First-principles data

[scalar-relativistic r2SCAN] isolated neutral Mo–Tc atom pair, lowest electronic state found: HOMO energy at 1.3 Å = -3.27 eV, HOMO energy at 1.4 Å = -3.12 eV, HOMO energy at 1.5 Å = -2.98 eV, HOMO energy at 1.6 Å = -3.03 eV, HOMO energy at 1.8 Å = -3.38 eV, HOMO energy at 2 Å = -3.36 eV